β-SrBr2 / SCAN / mass per unit volume: 4.13 g cm⁻³ [measured: SrBr2 (P4/n): density 4.22 g/cm³ (288 to 298 K)]
trigonal Sc2In2N3 (P-3m1) / DFT-r2SCAN / heat of formation: -1.20 eV atom⁻¹
rhombohedral ZnSnMo2O6 (R3) / r2SCAN+U / volume per atom: 11.9 Å³/atom
monoclinic SrB2O3(OH)2 (Cm) / r2SCAN+rVV10 / net magnetic moment μ: 0.00 μ_B/atom
rhombohedral GeN (R-3m) / DFT-r2SCAN / heat of formation: 0.08 eV atom⁻¹
tetragonal Ti4CrGa3 (I4/mcm) / DFT-r2SCAN / heat of formation: -0.45 eV atom⁻¹
In2GeSe5 (C2221) / r2SCAN+rVV10 / heat of formation: -0.52 eV atom⁻¹
ZnSn2Sb2 (C2/m) / r2SCAN+rVV10 / energy relative to competing phases: 36 meV atom⁻¹ / electronic DOS g(EF): 0.00 per eV per atom
cubic Mg3NiO4 (Pm-3m) / r2SCAN+U / modulus of elasticity in shear: 129 GPa / Young's modulus: 310 GPa
Ca2Cu3O5 (Cmmm) / r2SCAN+U / heat of formation: -1.79 eV atom⁻¹
triclinic CuSnO3 (P-1) / r2SCAN+rVV10 / mass per unit volume: 6.67 g cm⁻³ / energy relative to competing phases: 123 meV atom⁻¹ / cohesive energy Ec: 4.60 eV atom⁻¹
orthorhombic Hf2CO2 (Pmn21) / r2SCAN+rVV10 / mass per unit volume: 10.80 g cm⁻³ / energy relative to competing phases: 70 meV atom⁻¹ / cohesive energy Ec: 8.05 eV atom⁻¹ / electronic DOS g(EF): 0.05 per eV per atom